A neutral vacant oxygen site in monoclinic double perovskite MnSr₂TeO₆ was studied in r²SCAN+U, where its change of the net moment by a vacancy equals 0.00 μB.
MoS2, doped with 10^18.5 cm⁻³ Ta and 10^16.6 cm⁻³ O, grown at 600 °C with anion share 1 and 10^−4 bar of hydrogen, annealed at 600 °C was studied in r²SCAN (remark: hydrogen from H2 or its compound with the anion, whichever gives it the lower chemical potential; in holes, at the solubility limit), where its log10 of the doping limit per cm³ equals 17.01.
Within r²SCAN+rVV10, the (001) facet of Ta₂SiB₂ (Pmmn) is found to have a surface energy of 2.4 J/m².
Ag₃TeI (R3) was studied in r²SCAN+rVV10, where its formation energy equals -0.1 eV per atom.
Within r2SCAN, BiSnNi₄ (I4/mmm) is found to have a density of 9.71 g/cm³, a cohesive energy of 4.09 eV/atom and a states at Fermi level of 0.423 per eV per atom.
Within PBE, the (112̄0) facet of WC-type ZrTe is found to have a work function of 3.6 eV.
The (001) surface of ZrAlSb (P4/nmm) was studied in r2SCAN, where its surface energy equals 0.4 J/m².
Within HSE06+D3, BeThAsN (R3̄m) is found to have a calculated least direct gap of 1.61 eV, a density of 8.14 g/cm³ and an energy above competing phases of 241 meV/atom.
AlLiS₂ (Pna2₁) was studied in PET-OMat, on slabs that it relaxed and DFT didn't, where its mean surface energy of the equilibrium shape, from slabs that a learned potential alone relaxed equals 0.58 J/m², its share of the equilibrium shape on its main form of face, from slabs that a learned potential alone relaxed equals 36 %, its flatness of the equilibrium shape, from slabs that a learned potential alone relaxed equals 1.14, its elongation of the equilibrium shape, from slabs that a learned potential alone relaxed equals 1.08 and its sphericity of the equilibrium shape, from slabs that a learned potential alone relaxed equals 0.92.
Within r2SCAN, Mo₅Ti₂S₁₃ (P6₃/m) is found to have a magnetic moment of 0.0 μB per atom.
CuScO₂ grown in a hydrogen ambient (10^0 bar, 1100 °C, anion share 0.68, Cu share 1) with Ca at a doping level of 10^20.05 cm⁻³ and given a post-growth anneal at 875 °C was studied in HSE06 defect energies in mass-action equilibrium (remark: hydrogen from H2 or its compound with the anion, whichever gives it the lower chemical potential), where its log10 of the holes per cm³ equals 19.19.
B(i-C3H7)Cl₂ (T = 150 °C) was studied in PBE-D3, where its reaction energy on oxide equals -0.51 eV, its log10 of the selectivity for oxide equals -3.93, its log10 of the exposure that coats the hole, in Pa·s equals 1.33 and its log10 of the slower surface's coated share equals -1.92.
Within r2SCAN, Al₃Tc₃Ge₂Si (C2) is found to have a calculated least direct gap of 0.51 eV.
Within HSE06, ThTeF₂ (P2₁/m) is found to have a calculated least direct gap of 2.44 eV.
SnSe, doped with 10^18.2 cm⁻³ Na, grown at 310 °C with anion share 1 was studied in HSE (33% exact exchange) defect energies in mass action, where its log10 of the holes per cm³ equals 18.29 and its supersaturation equals -0.132 eV.
Within r2SCAN, Sm₂O₆S (C2/c) (remark: 4f levels left out) is found to have a calculated least direct gap of 5.98 eV.
Within r2SCAN, Cs6LaSc(AsO4)4 (P-3m1) is found to have a volume of 19 Å³ per atom.
Within r2SCAN, Hg₄Hf₆C₅ (R3̄m) is found to have a volume of 16 Å³ per atom.
Within r²SCAN+rVV10, the (112̄0) facet of hexagonal antiperovskite BiBa₃N is found to have a surface energy of 0.7 J/m².
Rh₂Ge₃O₁₀ (C2/m) was studied in r2SCAN, where its formation energy equals -1.4 eV per atom.
Within r²SCAN+rVV10, ThNaKP₂ (P3̄m1) is found to have a calculated least direct gap of 0.73 eV.
CsLiIr4Si4 (P4mm) was studied in PBE, where its density equals 8.36 g/cm³, its energy above competing phases equals 131 meV/atom, its cohesive energy equals 5.45 eV/atom and its states at Fermi level equals 0.39 per eV per atom.
Within r2SCAN, the (210) surface of HfPt2 (Pnma) is found to have a work function of 4.7 eV.
Al₂Mg₆O₉ (P3̄1m) was studied in r2SCAN, where its volume equals 9 Å³ per atom.